DFT results

r2SCAN gives a Zn atom (bonded to 5 O; to 6 O without the defect; 2.43 Å from the defect) at an O vacancy (charge +2; the missing O was bonded to 2 In, 1 Ga and 1 Zn; nearest metals In at 2.3 Å, Zn at 2.4 Å, In at 2.5 Å, Ga at 2.8 Å and Zn at 3.3 Å) in amorphous-phase InGaZnO4 (remark: not checked against measurements; a learned potential made the glass; without the cell's charged background, about 0.2 eV higher per unit of positive charge; with the core hole its sign may differ) an initial-state Zn 1s binding-energy shift (relative to its element's mean in the defect-free film) of -0.01 eV and an initial-state Zn 1s binding-energy shift (relative to the same atom without the defect) of 0.47 eV.